First-principles data

Ru(CH2CHCHCH2)(CO)2(ads) → Ru(CH2CHCHCH2)(CO)(ads) + CO(ads) on Ru(0001) / rev-vdW-DF2 / Ru-C distance in the transition state (breaking bond): 2.41 Å / magnitude of the transition state's imaginary frequency (rigid slab): 106 cm-1 / net Bader charge on the adsorbate in the transition state: -0.55 e / zero-point correction to the forward barrier: 0.06 eV